First-principles data

Task: estimate the rev-vdW-DF2//r²SCAN+rVV10 result for HCOOH/Si(100)-(2×1) with OH and H on opposite ends of each dimer and every OH on the same side of the row (coverage 0.85 per nm², reacted: 1 of its O on 1 Si, its C on 1 Si, inserted into a surface bond, and in the surface 1 Si-Si bond opened) (remark: not checked against measurements; other products may be lower).
Answer: reactive adsorption energy from the gas (negative if exothermic) -0.86 eV

Q: What does r²SCAN+rVV10 give for adsorption structure of ClF3 on bare, non-hydroxylated m-HfO2(-111) (coverage 0.76 per nm², reacted: split into FCl (on O) and 2 × F (on Hf), 2 Cl-F bonds opened) (remark: not checked against measurements; other products may be lower)?
A: The reactive adsorption energy from the gas (negative if exothermic) is -3.89 eV.

Task: estimate the r²SCAN+rVV10 result for SiHMe3 adsorbed on Ir(111), with a quarter layer of O in fcc hollows (2×2) (coverage 0.98 per nm², reacted: split into SiC3H9 (on O) and H (on O), 1 Si-H bond opened) (remark: not checked against measurements; other products may be lower).
Answer: reactive adsorption energy from the gas (negative if exothermic) -2.49 eV

Task: estimate the RPBE-D3//r²SCAN+rVV10 result for trisilylamine adsorbed on Si0.5Ge0.5(100)-(2×1), with one Cl on each dimer atom (coverage 0.82 per nm², reacted: split into Si3NH8Cl (with Cl from the surface, unbound) and H (on Ge), 1 Si-H bond opened) (remark: not checked against measurements; one random arrangement of the alloy; other products may be lower).
Answer: reactive adsorption energy from the gas (negative if exothermic) -0.76 eV

Task: estimate the RPBE-D3//r²SCAN+rVV10 result for atomic O adsorbed on α-cristobalite SiO2(101) with 4.9 NH2 per nm² (coverage 0.61 per nm², reacted: NOH2 (with NH2 from the surface, on Si)) (remark: not checked against measurements; the surface is metastable, as it has a lower form; other products may be lower).
Answer: reactive adsorption energy from the gas (negative if exothermic) -3.11 eV

Q: What does ωB97M-V//r²SCAN+rVV10 give for HCl adsorbed on the (10-10) face of β-Si3N4 carrying 4.5 × 10¹⁴ cm⁻² NH2 and 4.5 × 10¹⁴ cm⁻² NH (coverage 0.76 per nm², reacted: split into Cl (unbound) and H (on N), 1 Cl-H bond opened) (remark: not checked against measurements; other products may be lower)?
A: The reactive adsorption energy from the gas (negative if exothermic) is -1.44 eV.

Q: What does rev-vdW-DF2//r²SCAN+rVV10 give for MoF6 adsorbed on bare rutile TiO2(110) (coverage 0.87 per nm², reacted: split into MoOF4 (with O from the surface, on O and Ti) and 2 × F (on Ti), 2 Mo-F bonds opened) (remark: not checked against measurements; depends on the slab's thickness; other products may be lower)?
A: The reactive adsorption energy from the gas (negative if exothermic) is -1.96 eV.

Q: What does rev-vdW-DF2//r²SCAN+rVV10 give for hexafluoroacetylacetone (enol) adsorbed on bare AlN(10-10) (coverage 1.08 per nm², reacted: split into C5H2O2F5 (on Al and N) and F (on Al), 1 O-H and 1 C-F bonds opened and 1 O-H bond formed) (remark: not checked against measurements; other products may be lower)?
A: The reactive adsorption energy from the gas (negative if exothermic) is -5.05 eV.